Relaxed structures from a DFT study of SiFI2 adsorbed on Si-terminated ZrSi2(021) (axes c < a < b)

They can include metastable forms and reference structures, such as a clean host or a free molecule. Learned potentials proposed many of the starting structures, and made any amorphous part.

A slab (FI2Si37Zr18), relaxed in rev-vdW-DF2 with the first 30 atoms held:
58
Lattice="9.9472 0 0 -3.7619 9.2084 0 0 0 25" pbc="T T F"
Si 2.498 0.55 6
Si 4.559 3.619 6
Si 6.621 6.689 6
Si 7.399 1.712 6.352
Si -0.487 4.781 6.352
Si 1.575 7.851 6.352
Zr 9.669 0.187 7.045
Zr 1.783 3.256 7.045
Zr 3.845 6.326 7.045
Zr 4.782 1.242 7.301
Zr 6.844 4.311 7.301
Zr -1.041 7.381 7.301
Si -0.833 2.787 7.994
Si 1.229 5.856 7.994
Si 3.291 8.926 7.994
Si 2.007 0.879 8.345
Si 4.068 3.949 8.345
Si 6.13 7.018 8.345
Si 5.917 2.707 9.291
Si -1.969 5.777 9.291
Si 0.093 8.846 9.291
Si 8.756 0.8 9.642
Si 0.871 3.869 9.642
Si 2.932 6.939 9.642
Zr 3.141 2.345 10.335
Zr 5.202 5.414 10.335
Zr -2.683 8.484 10.335
Zr 6.14 0.33 10.591
Zr 8.202 3.4 10.591
Zr 0.316 6.469 10.591
Si 0.514 1.89 11.27
Si 2.569 4.948 11.271
Si 4.627 8.028 11.3
Si -2.46 6.107 11.638
Si 5.402 3.041 11.657
Si -0.41 9.197 11.656
Si 7.236 1.807 12.583
Si -0.649 4.89 12.593
Si 1.425 7.965 12.583
Si 2.252 2.942 12.963
Si 4.294 5.979 13.024
Si -3.549 9.111 13.023
Zr 6.639 4.429 13.611
Zr -1.228 7.526 13.61
Zr 4.559 1.392 13.65
Zr -0.388 2.493 13.864
Zr 1.669 5.555 13.864
Zr 3.719 8.637 13.893
Si 6.066 7.062 14.338
Si 1.858 1.048 14.519
Si 3.856 4.023 14.52
Si 7.032 1.985 14.917
Si -0.869 5.038 14.932
Si 1.182 8.087 14.917
F 4.088 8.379 16.446
Si 5.469 7.463 16.544
I 4.851 5.486 17.886
I -2.902 8.804 17.887

A slab (FI2Si37Zr18), relaxed in rev-vdW-DF2 with the first 30 atoms held:
58
Lattice="9.9472 0 0 -3.7619 9.2084 0 0 0 25" pbc="T T F"
Si 2.498 0.55 6
Si 4.559 3.619 6
Si 6.621 6.689 6
Si 7.399 1.712 6.352
Si -0.487 4.781 6.352
Si 1.575 7.851 6.352
Zr 9.669 0.187 7.045
Zr 1.783 3.256 7.045
Zr 3.845 6.326 7.045
Zr 4.782 1.242 7.301
Zr 6.844 4.311 7.301
Zr -1.041 7.381 7.301
Si -0.833 2.787 7.994
Si 1.229 5.856 7.994
Si 3.291 8.926 7.994
Si 2.007 0.879 8.345
Si 4.068 3.949 8.345
Si 6.13 7.018 8.345
Si 5.917 2.707 9.291
Si -1.969 5.777 9.291
Si 0.093 8.846 9.291
Si 8.756 0.8 9.642
Si 0.871 3.869 9.642
Si 2.932 6.939 9.642
Zr 3.141 2.345 10.335
Zr 5.202 5.414 10.335
Zr -2.683 8.484 10.335
Zr 6.14 0.33 10.591
Zr 8.202 3.4 10.591
Zr 0.316 6.469 10.591
Si 0.507 1.887 11.296
Si 2.575 4.956 11.267
Si 4.62 8.014 11.259
Si -2.484 6.108 11.65
Si 5.395 3.049 11.677
Si -0.392 9.193 11.652
Si 7.232 1.831 12.591
Si -0.648 4.88 12.575
Si 1.413 7.966 12.585
Si 2.294 2.992 13.04
Si 4.326 6.032 12.965
Si -3.623 9.025 12.977
Zr -1.248 7.496 13.598
Zr 4.59 1.393 13.72
Zr 6.624 4.467 13.652
Zr -0.395 2.504 13.876
Zr 1.673 5.565 13.854
Zr 3.726 8.632 13.868
Si 1.862 0.89 14.264
Si 3.932 4.175 14.535
Si 5.929 7.115 14.539
Si 7.056 1.967 14.928
Si -0.857 5.056 14.903
Si 1.197 8.076 14.924
Si 1.769 0.894 16.558
I 4.121 1.708 17.059
F -2.147 8.738 17.398
I 0.059 2.439 17.49

A slab (FI2Si37Zr18), relaxed in rev-vdW-DF2 with the first 30 atoms held:
58
Lattice="9.9472 0 0 -3.7619 9.2084 0 0 0 25" pbc="T T F"
Si 2.498 0.55 6
Si 4.559 3.619 6
Si 6.621 6.689 6
Si 7.399 1.712 6.352
Si -0.487 4.781 6.352
Si 1.575 7.851 6.352
Zr 9.669 0.187 7.045
Zr 1.783 3.256 7.045
Zr 3.845 6.326 7.045
Zr 4.782 1.242 7.301
Zr 6.844 4.311 7.301
Zr -1.041 7.381 7.301
Si -0.833 2.787 7.994
Si 1.229 5.856 7.994
Si 3.291 8.926 7.994
Si 2.007 0.879 8.345
Si 4.068 3.949 8.345
Si 6.13 7.018 8.345
Si 5.917 2.707 9.291
Si -1.969 5.777 9.291
Si 0.093 8.846 9.291
Si 8.756 0.8 9.642
Si 0.871 3.869 9.642
Si 2.932 6.939 9.642
Zr 3.141 2.345 10.335
Zr 5.202 5.414 10.335
Zr -2.683 8.484 10.335
Zr 6.14 0.33 10.591
Zr 8.202 3.4 10.591
Zr 0.316 6.469 10.591
Si 0.513 1.9 11.259
Si 2.571 4.95 11.266
Si 4.63 8.025 11.296
Si -0.408 9.198 11.65
Si 5.403 3.061 11.677
Si -2.474 6.095 11.652
Si 7.225 1.821 12.591
Si -0.655 4.888 12.585
Si 1.422 7.963 12.574
Si 2.237 2.923 12.965
Si 4.284 5.955 13.04
Si -3.54 9.149 12.977
Zr -1.226 7.53 13.598
Zr 4.555 1.387 13.652
Zr 6.631 4.433 13.72
Zr -0.397 2.495 13.868
Zr 1.666 5.555 13.854
Zr 3.718 8.628 13.875
Si 6.065 7.149 14.265
Si 1.841 1.028 14.538
Si 3.807 3.991 14.534
Si 7.033 1.932 14.928
Si -0.838 5.047 14.923
Si 1.181 8.09 14.903
Si 6.022 7.231 16.56
I 6.161 4.742 17.055
F -2.722 7.888 17.403
I 3.945 8.228 17.495

A slab (FI2Si37Zr18), relaxed in rev-vdW-DF2 with the first 30 atoms held:
58
Lattice="9.9472 0 0 -3.7619 9.2084 0 0 0 25" pbc="T T F"
Si 2.498 0.55 6
Si 4.559 3.619 6
Si 6.621 6.689 6
Si 7.399 1.712 6.352
Si -0.487 4.781 6.352
Si 1.575 7.851 6.352
Zr 9.669 0.187 7.045
Zr 1.783 3.256 7.045
Zr 3.845 6.326 7.045
Zr 4.782 1.242 7.301
Zr 6.844 4.311 7.301
Zr -1.041 7.381 7.301
Si -0.833 2.787 7.994
Si 1.229 5.856 7.994
Si 3.291 8.926 7.994
Si 2.007 0.879 8.345
Si 4.068 3.949 8.345
Si 6.13 7.018 8.345
Si 5.917 2.707 9.291
Si -1.969 5.777 9.291
Si 0.093 8.846 9.291
Si 8.756 0.8 9.642
Si 0.871 3.869 9.642
Si 2.932 6.939 9.642
Zr 3.141 2.345 10.335
Zr 5.202 5.414 10.335
Zr -2.683 8.484 10.335
Zr 6.14 0.33 10.591
Zr 8.202 3.4 10.591
Zr 0.316 6.469 10.591
Si 0.507 1.887 11.296
Si 2.575 4.97 11.259
Si 4.633 8.019 11.266
Si 5.415 3.06 11.65
Si -2.482 6.131 11.677
Si -0.412 9.165 11.652
Si 7.246 1.824 12.575
Si -0.66 4.89 12.591
Si 1.406 7.957 12.586
Si 2.284 3.011 12.978
Si 4.299 5.992 12.964
Si -3.602 9.023 13.041
Zr 4.598 1.39 13.598
Zr 6.617 4.457 13.652
Zr -1.254 7.502 13.72
Zr -0.406 2.488 13.875
Zr 1.665 5.564 13.868
Zr 3.728 8.624 13.854
Si 1.941 1.009 14.263
Si 3.904 4.099 14.539
Si 5.868 7.058 14.534
Si 7.005 1.951 14.903
Si -0.852 5.002 14.928
Si 1.224 8.116 14.924
Si 1.903 1.096 16.558
I -1.725 7.818 17.056
F 3.108 1.758 17.395
I -0.171 2.096 17.496
